{"formula": "Pb2SnTiO6", "sg": "R3m", "case": "Sb substitutional on Pb (site 2 of 2), 1 in 6", "xc": "DFT (PBEsol)", "remark": "doubtful", "cell spin magnetic moment [μB]": 0.312, "maximum spin magnetic moment on a single atom [μB]": 0.173}
{"formula": "MgZnO2", "sg": "R-3m", "case": "neutral Mg vacancy, 28-atom cell", "xc": "DFT (PBE)", "cell spin magnetic moment [μB]": 2, "maximum spin magnetic moment on a single atom [μB]": 0.206}